Calculated properties

When CdIn$_2$GeAs$_4$ [I$\bar{4}$2m, tetragonal] is calculated with PBEsol, the volume per atom is 26.5 Å^3/atom.
We ran r2SCAN on CrCo$_3$ [P6$_3$/mmc, hexagonal] (remark: doubtful) and found that its calculated E$_{gap}$ is 0.00 eV.
We ran HSE06 on the (010) surface plane of ScAgSnS$_3$ [Cmcm, orthorhombic] (20.5 Å thick layer) and found that its valence band maximum below the vacuum level is 5.39 eV.
When a ruthenium substitutional on iridium (RuIr) in IrAlF$_6$ [R$\bar{3}$, rhombohedral] (1-in-4 replacement) is calculated with PBEsol, the ΔE$_{sub}$ is -0.98 eV.